Within HSE, BaMgSeSO8 in R3 (at 7.5 GPa) is found to have a calculated smallest direct gap of 6.770 eV.
Within GW (G0W0@PBE), MgCN2 in R-3m is found to have a calculated smallest direct gap of 6.551 eV.
Within HSEsol, tetragonal SiGe4C3 in I-42m is found to have a calculated smallest direct gap of 1.003 eV.
monoclinic CsGaSe2 in C2/c was studied in HSE, where its calculated smallest direct gap equals 3.554 eV and its hole mass (harmonic mean over directions) equals 1.385 m_e.
tetragonal K2ZnSnSe4 in I-42m was studied in AM05, where its calculated smallest direct gap equals 1.813 eV.
Within TASK, trigonal AgLi2IrH6 in P-3m1 (biaxially strained by +1% in the (0001) plane) is found to have a calculated smallest direct gap of 3.812 eV.
Within HISS, rhombohedral InGa3Al3As7 in R3m is found to have a calculated smallest direct gap of 1.566 eV.
Within TASK, orthorhombic Ge3Si3C2 in Pmm2 (-3.6% [001] uniaxial strain) is found to have a calculated smallest direct gap of 0.286 eV.
monoclinic RbAlP in C2/m (same cell size and shape as RbInP) was studied in LDA, where its calculated smallest direct gap equals 0.866 eV.
monoclinic C6H8O5 in P2/c (under 2 GPa pressure) was studied in RS-DDH, where its calculated smallest direct gap equals 5.683 eV.
Within TPSSh, C2H4As4 in Cc is found to have a calculated smallest direct gap of 2.281 eV.
Within HSE, monoclinic AgCdGaTe2Se in Cc (biaxially strained by -3% in the (100) plane) is found to have a calculated smallest direct gap of 0.990 eV, an energy relative to the unstrained cell of 14.73 meV/atom and a mean in-plane stress, positive in tension of -2.517 GPa.
monoclinic C7H10O5 in P21 (under 6 GPa pressure) was studied in rVV10, where its calculated smallest direct gap equals 4.132 eV.
Within TPSS, monoclinic Cs2BaSn2Te4 in C2/m is found to have a calculated smallest direct gap of 0.842 eV.
Within LAK, trigonal In2AlPAs2 in P3m1 (under 3 GPa pressure) is found to have a calculated smallest direct gap of 1.568 eV.
Within HSE, monoclinic Cd4ZnHgSe5Te in Cm (+1.5% [001] uniaxial strain) is found to have a calculated smallest direct gap of 0.922 eV, an energy relative to the unstrained cell of 0.790 meV/atom and a uniaxial stress, positive in tension of 0.652 GPa.
Within HSEsol, half-Heusler YNiBi in F-43m (+1% biaxial strain in the (001) plane) is found to have a calculated smallest direct gap of 0.972 eV.
Within LDA, Mg4TiSnO8 in P-1 (-1.5% biaxial strain in the (001) plane, other dimensions held) is found to have a calculated smallest direct gap of 2.595 eV.
rhombohedral K2TaNbO6 in R3m was studied in GGA-PBEsol, where its calculated smallest direct gap equals 2.063 eV.
Within r²SCAN, Ga2Al2PAs3 in P3m1 is found to have a calculated smallest direct gap of 1.587 eV.
rhombohedral Al7P5As2 in R3m was studied in r2SCAN0, where its calculated smallest direct gap equals 3.898 eV.
Within HSE, rhombohedral Pb2Zn3S5 in R3m (under 3 GPa pressure) is found to have a calculated smallest direct gap of 1.631 eV.
Within GGA-PBEsol, orthorhombic CuAlSSe in I212121 (biaxially strained by +1% in the (010) plane) is found to have a calculated smallest direct gap of 1.258 eV.
Within r2SCAN+D3(BJ), monoclinic Hf2S2SeTe in Cm is found to have a calculated smallest direct gap of 0.444 eV.